Computed values

| Compound | Case | Method | Shortest adsorbate–surface In–N distance [Å] | Largest In-C bond length change upon adsorption [Å] |
|---|---|---|---|---|
| adsorbed (CH3)3In on a bare TiN(100) surface | intact molecule, surface coverage 0.86 nm^-2 | r2SCAN+rVV10 | 2.33 | 0.047 |